Simulation summary

According to SevenNet-l3i5 (machine-learned potential), tetragonal RbNb4O5F in No. 123 has a VRH shear modulus G of 73.54 GPa, a polycrystalline Young's modulus (Hill) of 188.0 GPa, a c11 of 377.9 GPa, a c12 of 75.37 GPa, a c13 of 60.28 GPa and a c33 of 191.1 GPa.
At the MACE-MPA-0 (machine-learned potential) level, Fe2CoPd in Cmmm shows a VRH shear modulus G of 59.31 GPa, a polycrystalline Young's modulus (Hill) of 157.6 GPa, a Poisson's ratio (Voigt–Reuss–Hill average) of 0.329, a longitudinal wave velocity of the polycrystalline aggregate of 5.109 km/s, a polycrystalline transverse sound velocity of 2.581 km/s and a ΘD (elastic) of 367.2 K.
According to PET-OMAD-S (machine-learned potential), monoclinic Pt3PdSi4 in No. 6 has a VRH shear modulus G of 64.63 GPa, a polycrystalline Young's modulus (Hill) of 173.0 GPa, a Poisson's ratio (Voigt–Reuss–Hill average) of 0.339, a longitudinal wave velocity of the polycrystalline aggregate of 4.844 km/s, a polycrystalline transverse sound velocity of 2.393 km/s and a ΘD (elastic) of 325.9 K.
At the PET-OMat-S (machine-learned potential) level, orthorhombic Co2CTe in No. 31 shows a VRH shear modulus G of 44.32 GPa and a polycrystalline Young's modulus (Hill) of 120.1 GPa.
According to PET-OMAD-S (machine-learned potential), tetragonal SbSe3 in No. 123 (in the AgSe3 lattice) has a VRH shear modulus G of 15.92 GPa, a polycrystalline Young's modulus (Hill) of 45.08 GPa, a c11 of 218.2 GPa, a c12 of 81.87 GPa, a c13 of 48.53 GPa and a c33 of 95.00 GPa.
At the EAM (force field) level, Ti3W9Al4 in C2 shows a VRH shear modulus G of 91.69 GPa and a polycrystalline Young's modulus (Hill) of 243.6 GPa.
According to MACE-MPA-0 (machine-learned potential), K5Sr2Sb3 in I4/mmm has a VRH shear modulus G of 9.57 GPa, a polycrystalline Young's modulus (Hill) of 23.97 GPa, a c11 of 32.48 GPa, a c12 of 13.85 GPa, a c13 of 9.07 GPa and a c33 of 20.97 GPa.
Experiment gives InAs (F-43m) a shear modulus of 28 GPa and a Young's modulus of 76 GPa (polycrystal). According to DFT-PBE, wurtzite InAs in P63mc (remark: doubtful) has a VRH shear modulus G of 23.11 GPa, a polycrystalline Young's modulus (Hill) of 59.80 GPa, a c11 of 80.79 GPa, a c12 of 37.97 GPa, a c13 of 24.90 GPa and a c33 of 97.64 GPa.
At the DFT-PBEsol level, hexagonal Ti6ZnSn in No. 187 (remark: doubtful) shows a VRH shear modulus G of 50.95 GPa, a polycrystalline Young's modulus (Hill) of 134.3 GPa, a c11 of 188.5 GPa, a c12 of 97.25 GPa, a c13 of 77.50 GPa and a c33 of 227.1 GPa.
In experiments on CuCl (F-43m), the shear modulus is 8.78 GPa (zincblende, Hill average from single-crystal stiffnesses, ultrasonic pulse), the Young's modulus is 24.8 GPa, the Poisson's ratio is 0.396 (zincblende, Hill average from single-crystal stiffnesses, ultrasonic pulse) and the longitudinal speed of sound is 3.512 km/s (zincblende, Hill average from single-crystal stiffnesses, ultrasonic pulse). At the GFN1-xTB (tight binding) level, zinc blende CuCl (initial symmetry R3m) shows a VRH shear modulus G of 12.60 GPa, a polycrystalline Young's modulus (Hill) of 35.32 GPa, an energy relative to wurtzite of -5.03 meV/atom, a Poisson's ratio (Voigt–Reuss–Hill average) of 0.401 and a longitudinal wave velocity of the polycrystalline aggregate of 4.410 km/s.
At the PET-OMat-S+D3(BJ) (machine-learned potential) level, monoclinic Ag2BiAsS4 in No. 12 shows a VRH shear modulus G of 23.95 GPa, a polycrystalline Young's modulus (Hill) of 64.80 GPa, a Poisson's ratio (Voigt–Reuss–Hill average) of 0.353, a longitudinal wave velocity of the polycrystalline aggregate of 4.012 km/s, a polycrystalline transverse sound velocity of 1.913 km/s and a ΘD (elastic) of 236.3 K.
According to DFT (LDA), hexagonal AgH in No. 186 has a VRH shear modulus G of 28.11 GPa, a polycrystalline Young's modulus (Hill) of 77.93 GPa, a c11 of 150.0 GPa, a c12 of 97.56 GPa and a c13 of 91.52 GPa.